Simulation summary

When C₂₀H₁₄F₄I₂N₄O₂ (space group No. 2) is calculated with r²SCAN+rVV10, the calculated least direct gap is 3.59 eV and the calculated band gap with spin-orbit coupling is 3.34 eV.
We ran GW (G0W0@r²SCAN) on Ba₃PtO₄ (space group No. 139) and found that its calculated least direct gap is 3.25 eV, its quasiparticle weight at valence top is 0.75, its quasiparticle weight at conduction bottom is 0.82, its calculated band gap with spin-orbit coupling is 3.08 eV and its calculated least direct gap with spin-orbit coupling is 3.08 eV.
When BiCuCr₂O₈ (space group No. 119) is calculated with r²SCAN+U, the calculated least direct gap is 0.51 eV, the calculated band gap with spin-orbit coupling is 0.40 eV and the calculated least direct gap with spin-orbit coupling is 0.43 eV.
When CdGaPS (space group No. 160) is calculated with GW (G0W0@r²SCAN), the calculated least direct gap is 2.29 eV, the quasiparticle weight at valence top is 0.77, the quasiparticle weight at conduction bottom is 0.80, the calculated band gap with spin-orbit coupling is 2.26 eV and the calculated least direct gap with spin-orbit coupling is 2.26 eV.
We ran HSE06 hybrid DFT on CsKNp₂O₇ (space group No. 123) and found that its calculated least direct gap is 3.20 eV.
When Bi₄NiS₇ (space group No. 12) is calculated with r2SCAN meta-GGA, the calculated least direct gap is 1.15 eV and the calculated band gap with spin-orbit coupling is 0.58 eV.
We ran HSE06 hybrid DFT on K₃Sc₃HfSe₈ (space group No. 166) and found that its calculated least direct gap is 1.96 eV, its calculated band gap with spin-orbit coupling is 1.79 eV and its calculated least direct gap with spin-orbit coupling is 1.79 eV.
When C₁₉H₁₇ClO (space group No. 4) is calculated with HSE06 hybrid DFT, the calculated least direct gap is 4.12 eV and the calculated band gap with spin-orbit coupling is 4.12 eV.
When Ca₂Ga₂O₂Se₃ (space group No. 164) is calculated with HSE06 hybrid DFT, the calculated least direct gap is 0.66 eV, the calculated band gap with spin-orbit coupling is 0.53 eV and the calculated least direct gap with spin-orbit coupling is 0.53 eV.
We ran r²SCAN+rVV10 on KIBr4 (space group I4/mcm) and found that its calculated least direct gap is 2.09 eV and its calculated band gap with spin-orbit coupling is 1.88 eV.
When C₉H₉F₃N₄O₄ (space group No. 2) is calculated with HSE06 hybrid DFT, the calculated least direct gap is 4.46 eV and the calculated band gap with spin-orbit coupling is 4.34 eV.
We ran GW (G0W0@r²SCAN) on Al₂SiTe (space group No. 122) and found that its calculated least direct gap is 1.82 eV, its quasiparticle weight at valence top is 0.76, its quasiparticle weight at conduction bottom is 0.78, its calculated band gap with spin-orbit coupling is 1.71 eV and its calculated least direct gap with spin-orbit coupling is 1.71 eV.